Computed values

## WPt8 [I4/mmm], Pd substituting for Pt (next to 10 Pt and 2 W), 1 in 24
GAM results
D(E) averaged from about 0.4 eV below to about 0.4 eV above EF: 0.855 states/eV per atom

## VS2 [Cmce], sheet, 3 layers
rev-vdW-DF2 results
cleavage energy: 0.4 J m⁻²